Simulation summary

* Zn₅S₄Te(100) slab in I4̄m2, 7.8 Å thick layer: HSE06 electron affinity (EA) 3.17 eV
* SnGeO₄ in Cmmm, neutral Sn-site vacancy (VSn), 24-atom supercell, referenced to the pure elements: SevenNet-l3i5+D3(BJ) (machine-learned potential) E_f 11.05 eV
* antifluorite Rb₂Se in Fm3̄m: PBE m_e* 0.32 m₀
* PdNi(112̄0) slab in R3̄m, 5.4 Å thick layer: MEAM (force field) surface energy per unit area 1.66 J m⁻²